Computed values

HSE06 on r²SCAN geometries predicts that an O atom (bonded to 1 In, 1 Ga and 1 Zn; 3.22 Å from the defect) at an O vacancy holding one H (charge -1; as H on metal; the missing O was bonded to 1 In and 2 Ga; nearest metals Ga at 1.6 Å, Ga at 1.8 Å, In at 2.3 Å, Zn at 3.2 Å and Zn at 3.2 Å) in low-density a-InGaZnO4 model with ρ = 4.75 g·cm⁻³ (remark: such values missed their lab check; a learned potential made the glass; metals trap two of the electrons, and in HSE06 such forms are almost never as stable as charge +1) has a ¹⁷O quadrupolar coupling constant C_Q of 5.04 MHz.